Compound, Symmetry, System, Theory, Result
Ca2MgCu2, Immm, -, PBEsol, "electronic density of states near the Fermi level (within about 0.2 eV) 0.597 states/eV per atom; Voigt–Reuss–Hill shear modulus 19.41 GPa; isotropic Young's modulus in the Voigt–Reuss–Hill (VRH) scheme 50.67 GPa; ν (Hill average) 0.305; polycrystalline longitudinal sound velocity 4.470 km s⁻¹; speed of sound (shear waves, polycrystal) 2.368 km s⁻¹"
Ta5Ag, C2/m, -, r2SCAN+SOC, electronic density of states near the Fermi level (within about 0.2 eV) 0.806 states/eV per atom
Ti2CuAl, Pmmm, 16 GPa, PBEsol, electronic density of states near the Fermi level (within about 0.2 eV) 0.794 states/eV per atom
Ba3C, Cmme, -, HSEsol+SOC, electronic density of states near the Fermi level (within about 0.2 eV) 1.103 states/eV per atom
V5RuGe2, P-4m2, -2.4% axial strain along [100] at fixed cross-section, HSE06, electronic density of states near the Fermi level (within about 0.2 eV) 0.371 states/eV per atom; E(ε) − E(0) 10.21 meV/atom; stress along the uniaxial loading direction (positive for tension) -10.94 GPa
AuPb, P6_3/mmc, -, r2SCAN, electronic density of states near the Fermi level (within about 0.2 eV) 0.324 states/eV per atom; mean Fermi velocity ⟨v_F⟩ 12.22 10⁵ m/s; Voigt–Reuss–Hill shear modulus 16.39 GPa; isotropic Young's modulus in the Voigt–Reuss–Hill (VRH) scheme 45.54 GPa; elastic tensor component C11 80.21 GPa; elastic tensor component C12 62.11 GPa
Nb2SSe3, P3m1, -, rev-vdW-DF2, electronic density of states near the Fermi level (within about 0.2 eV) 0.963 states/eV per atom; Voigt–Reuss–Hill shear modulus 19.30 GPa; isotropic Young's modulus in the Voigt–Reuss–Hill (VRH) scheme 50.91 GPa; elastic tensor component C11 148.9 GPa; elastic tensor component C12 51.57 GPa; elastic tensor component C13 11.61 GPa
alpha-tin monoxide, -, -, LDA, electronic density of states near the Fermi level (within about 0.2 eV) 0.067 states/eV per atom
InMoIr2, P4/mmm, -, LAK, electronic density of states near the Fermi level (within about 0.2 eV) 0.461 states/eV per atom; mean Fermi velocity ⟨v_F⟩ 6.640 10⁵ m/s
In4Pd2GaAl, P-6m2, -, mBEEF, electronic density of states near the Fermi level (within about 0.2 eV) 0.382 states/eV per atom
Hf6NO, R-3, 3 GPa, TM, electronic density of states near the Fermi level (within about 0.2 eV) 0.459 states/eV per atom
Zr2VNi3, R-3m, -, WC, electronic density of states near the Fermi level (within about 0.2 eV) 1.322 states/eV per atom
W2FeB2, P4/mbm, -, PBEsol, electronic density of states near the Fermi level (within about 0.2 eV) 0.501 states/eV per atom; spin polarisation in the vicinity of the Fermi level -43.47 %; maximum site-projected spin moment 1.512 μ_B; μ_orb of the most magnetic element 0.106 μ_B
Co3Si, P6_3/mmc, +1% uniaxial strain parallel to [0001], PBEsol, electronic density of states near the Fermi level (within about 0.2 eV) 1.118 states/eV per atom; E(ε) − E(0) 1.387 meV/atom; stress along the uniaxial loading direction (positive for tension) 4.403 GPa
Mg4InSe5, I4/mmm, -, MS0, electronic density of states near the Fermi level (within about 0.2 eV) 0.058 states/eV per atom
Mn2FeNi6, C2/m, -, PBEsol, electronic density of states near the Fermi level (within about 0.2 eV) 1.409 states/eV per atom; spin polarisation in the vicinity of the Fermi level 8.40 %; maximum site-projected spin moment 2.693 μ_B